Computed values

formula & space group & system & theory & remark & result \\
\hline
AlN & - & hydrogen in an interstitial position next to carbon incorporated on the nitrogen sublattice (H$_\text{i}$–C$_\text{N}$), charge 0, atom: C with 1 H at 1.09 Å and 4 Al at 1.94 to 1.99 Å, part of the defect & r²SCAN ΔSCF & such values missed their lab check & core-level C 1s binding-energy shift (relative to C on N's site at charge -1) 2.34 eV; initial-state part of the C 1s shift (relative to C on N's site at charge -1) 2.08 eV; final-state (screening) part of the C 1s shift (relative to C on N's site at charge -1) 0.26 eV \\
Ru(0001) with one hcp-bound O atom per four top-layer Ru atoms (2×2 periodicity) & - & C atom (bonded to N and 2 C; 2.1 Å above the adsorbate-free surface's top heavy atom) of intact adsorbed benzotriazole, coverage 0.99 × 10¹⁴ cm⁻² & RPBE ΔSCF on r²SCAN+rVV10 geometries & not checked against measurements & core-level C 1s binding-energy shift (relative to C bonded to N and 2 C in gaseous benzotriazole, 1.38, 1.40 and 1.41 Å from its heavy neighbours, after adding the adsorbate-free surface's work function) -0.71 eV \\
hydroxylated monoclinic HfO$_{2}$($\bar{1}$11) surface (2.3 terminal OH/nm², 2.3 bridging OH/nm²) & - & C atom (bonded to 2 H, C and Al; C-C 1.54 Å, C-Al 2.01 Å) of intact adsorbed AlEt3, coverage 0.76 × 10¹⁴ cm⁻² & PBEsol ΔSCF on r²SCAN+rVV10 geometries & not checked against measurements; a bond of the surface opens & core-level C 1s binding-energy shift (relative to C bonded to 2 H, C and Al in gaseous AlEt3) -1.25 eV \\
amorphous Al$_{2}$O$_{3}$ bearing 7.2 fluorine atoms per square nanometer & - & C atom (bonded to 3 H and C) of intact adsorbed acetic acid, coverage 0.90 × 10¹⁴ cm⁻² & PBEsol ΔSCF on r²SCAN+rVV10 geometries & not checked against measurements; one small patch, and a learned potential made the glass; the surface is metastable, as it has a lower form & core-level C 1s binding-energy shift (relative to C bonded to 3 H and C in gaseous AcOH) 1.03 eV \\
(101) face of alpha-cristobalite (SiO$_{2}$) bearing 4.9 fluorine atoms per square nanometer & - & C atom (bonded to 3 H and N; one of 2 alike) of intact adsorbed SiMe3(NMe2), coverage 0.61 × 10¹⁴ cm⁻² & HSE06 ΔSCF on r²SCAN+rVV10 geometries & not checked against measurements & core-level C 1s binding-energy shift (relative to C bonded to 3 H and N in gaseous SiMe3(NMe2)) 0.82 eV \\
p(2×2) asymmetric-dimer reconstruction of clean Si(100) & - & C atom (in C6H15O3Si; bonded to 3 H and C; one of 3 alike) of reacted Si(OEt)4 (split into C6H15O3Si (on Si) and C2H5O (on Si)), coverage 0.85 × 10¹⁴ cm⁻² & r²SCAN ΔSCF on r²SCAN+rVV10 geometries & not checked against measurements; other products may be lower & core-level C 1s binding-energy shift (relative to C bonded to 3 H and C in gaseous Si(OEt)4) -0.21 eV; initial-state part of the C 1s shift (relative to C bonded to 3 H and C in gaseous Si(OEt)4) 1.50 eV; final-state (screening) part of the C 1s shift (relative to C bonded to 3 H and C in gaseous Si(OEt)4) -1.71 eV \\
bare, unpassivated (110) NiAl & - & C atom (bonded to O and Mo; one of 4 alike) of intact adsorbed Mo(CO)6, coverage 1.08 × 10¹⁴ cm⁻² & RPBE ΔSCF on r²SCAN+rVV10 geometries & not checked against measurements; at best metastable, as a reacted form is lower & core-level C 1s binding-energy shift (relative to C bonded to O and Mo in gaseous hexacarbonylmolybdenum, after adding the adsorbate-free surface's work function) -2.40 eV \\
pristine Mo(110) & - & C atom (bonded to 3 H and Si; one of 4 alike) of intact adsorbed SiMe3(NHSiMe3), coverage 0.89 × 10¹⁴ cm⁻² & PBEsol ΔSCF on r²SCAN+rVV10 geometries & not checked against measurements; the hole is probably overscreened in this small cell; a charge-transfer final state, so the main line may lie higher & core-level C 1s binding-energy shift (relative to C bonded to 3 H and Si in gaseous SiMe3(NHSiMe3), after adding the adsorbate-free surface's work function) 0.18 eV \\
bare, unpassivated (110) RuAl & - & C atom (in C4H4S; bonded to H and C, and to Al and 2 Ru of the surface) of reacted thiophene (rearranged), coverage 1.00 × 10¹⁴ cm⁻² & RPBE ΔSCF on r²SCAN+rVV10 geometries & not checked against measurements; other products may be lower & core-level C 1s binding-energy shift (relative to C bonded to H, C and S in gaseous thiophene, after adding the adsorbate-free surface's work function) -2.36 eV \\
GaN(10-10), with one NH2 on each top Ga and one H on each top N & - & C atom (in C3H9Si; bonded to 3 H and Si; one of 3 alike) of the adsorbed product of the step N-H* + SiMe3(NMe2) → N-SiMe3* + HNMe2, coverage 1.01 per nm² & r²SCAN ΔSCF on r²SCAN+rVV10 geometries & not checked against measurements; the product may have lower forms & core-level C 1s binding-energy shift (relative to C bonded to 3 H and Si in gaseous SiMe3(NMe2)) -1.44 eV; initial-state part of the C 1s shift (relative to C bonded to 3 H and Si in gaseous SiMe3(NMe2)) -0.21 eV; final-state (screening) part of the C 1s shift (relative to C bonded to 3 H and Si in gaseous SiMe3(NMe2)) -1.23 eV \\
SiO$_{2}$ on 4H-SiC(0001) and (000-1) (model 2) & - & C atom (bonded to 4 Si at 1.88 to 1.90 Å; 6.4 Å into the 4H-SiC from the interface at the Si face (0001) of 4H-SiC) in a stack & HSE06 ΔSCF & atoms' shifts narrowly missed their lab check; one small model of the interface & core-level C 1s binding-energy shift (relative to the mean line inside the 4H-SiC) 0.00 eV \\
pristine Ir(111) & - & C atom (bonded to 3 H and Al, and to Ir of the surface) of intact adsorbed AlMe2(OiPr), coverage 0.98 × 10¹⁴ cm⁻² & PBEsol ΔSCF on r²SCAN+rVV10 geometries & not checked against measurements; partly dissociated, with a bond stretched by over 18% & core-level C 1s binding-energy shift (relative to C bonded to 3 H and Al in gaseous AlMe2(OiPr), after adding the adsorbate-free surface's work function) -0.29 eV \\
beta-Si3N4 & P63/m & C on N's site next to O on N's site, charge 0, on the N site with 3 Si at 1.73 to 1.74 Å and the N site with 3 Si at 1.73 Å, atom: C with 3 Si at 1.71 to 1.76 Å, part of the defect & HSE06 ΔSCF on r²SCAN geometries & such values missed their lab check & core-level C 1s binding-energy shift (relative to C on Si's site at charge 0) -8.30 eV \\
bare CoSi2(111), ending in a Si-Co-Si trilayer & - & C atom (bonded to 2 O and C) of intact adsorbed EtCOOH, coverage 0.91 per nm² & r²SCAN ΔSCF on r²SCAN+rVV10 geometries & not checked against measurements; at best metastable, as a reacted form is lower & core-level C 1s binding-energy shift (relative to C bonded to 2 O and C in gaseous EtCOOH, after adding the adsorbate-free surface's work function) -2.03 eV; initial-state part of the C 1s shift (relative to C bonded to 2 O and C in gaseous EtCOOH, after adding the adsorbate-free surface's work function) 2.68 eV; final-state (screening) part of the C 1s shift (relative to C bonded to 2 O and C in gaseous EtCOOH, after adding the adsorbate-free surface's work function) -4.71 eV \\
bare NiSi (010) substrate (Pnma axes, b < a, c) & - & C atom (in C2H5S; bonded to 3 H and C) of reacted EtSH (split into C2H5S (on Si) and H (on Si)), coverage 0.89 × 10¹⁴ cm⁻² & r²SCAN ΔSCF on r²SCAN+rVV10 geometries & not checked against measurements; the thin slab distorts; the surface is metastable, as it has a lower form; other products may be lower & core-level C 1s binding-energy shift (relative to C bonded to 3 H and C in gaseous EtSH, after adding the adsorbate-free surface's work function) -1.01 eV; initial-state part of the C 1s shift (relative to C bonded to 3 H and C in gaseous EtSH, after adding the adsorbate-free surface's work function) 0.88 eV; final-state (screening) part of the C 1s shift (relative to C bonded to 3 H and C in gaseous EtSH, after adding the adsorbate-free surface's work function) -1.89 eV \\
sinoite (Si$_{2}$N$_{2}$O) & - & oxygen-site vacancy next to carbon incorporated on the nitrogen sublattice (V$_\text{O}$–C$_\text{N}$), charge +1, atom: C with 3 Si at 1.67 to 1.77 Å, part of the defect & HSE06 ΔSCF on r²SCAN geometries & such values missed their lab check & core-level C 1s binding-energy shift (relative to C on N's site at charge -1) 2.10 eV \\
bare Rh(111) & - & C atom (bonded to H and 2 C, and to Rh of the surface) of intact adsorbed acetylacetone (enol), coverage 1.01 per nm² & r²SCAN ΔSCF on r²SCAN+rVV10 geometries & not checked against measurements & core-level C 1s binding-energy shift (relative to C bonded to H and 2 C in gaseous Hacac, after adding the adsorbate-free surface's work function) -0.83 eV; initial-state part of the C 1s shift (relative to C bonded to H and 2 C in gaseous Hacac, after adding the adsorbate-free surface's work function) 2.11 eV; final-state (screening) part of the C 1s shift (relative to C bonded to H and 2 C in gaseous Hacac, after adding the adsorbate-free surface's work function) -2.94 eV \\
bare, unpassivated (100) TiN & - & C atom (bonded to 3 H and C) of intact adsorbed BuOH, coverage 0.86 × 10¹⁴ cm⁻² & r²SCAN ΔSCF on r²SCAN+rVV10 geometries & not checked against measurements; the hole is probably overscreened in this small cell & core-level C 1s binding-energy shift (relative to C bonded to 3 H and C in gaseous BuOH, after adding the adsorbate-free surface's work function) -1.44 eV; final-state (screening) part of the C 1s shift (relative to C bonded to 3 H and C in gaseous BuOH, after adding the adsorbate-free surface's work function) -2.08 eV \\
bare W(110) & - & C atom (in C2H5; bonded to 3 H and C, and to W of the surface) of reacted ZnEt2 (split into C2H5Zn (on W) and C2H5 (on W)), coverage 0.88 per nm² & PBEsol ΔSCF on r²SCAN+rVV10 geometries & not checked against measurements; other products may be lower & core-level C 1s binding-energy shift (relative to C bonded to 3 H and C in gaseous ZnEt2, after adding the adsorbate-free surface's work function) -0.52 eV \\
4H-SiC & P63mc & Mg on Si's site next to interstitial C, 4H polytype, charge 0, on the Si site with 4 C at 1.88 to 1.89 Å and the C site with 4 Si at 1.88 to 1.90 Å, atom: C with 1 C at 1.24 Å, 2 Si at 1.88 to 1.91 Å and 1 Mg at 2.26 Å, part of the defect & r²SCAN ΔSCF & such values missed their lab check; less sure, as charge may have moved towards the hole & core-level C 1s binding-energy shift (relative to the mean over C's sites in the perfect crystal) 1.20 eV; final-state (screening) part of the C 1s shift (relative to the mean over C's sites in the perfect crystal) -0.05 eV \\
bare amorphous InGaZnO4 & - & C atom (in CHO2; bonded to H and 2 O) of reacted HCOOH (split into CHO2 (on In and Zn) and H (on O)), coverage 0.86 per nm² & HSE06 ΔSCF on r²SCAN+rVV10 geometries & not checked against measurements; one small patch, and a learned potential made the glass; other products may be lower; less sure, as electrons probably drifted into a level that the hole pulls down & core-level C 1s binding-energy shift (relative to C bonded to H and 2 O in gaseous HCOOH) -0.82 eV \\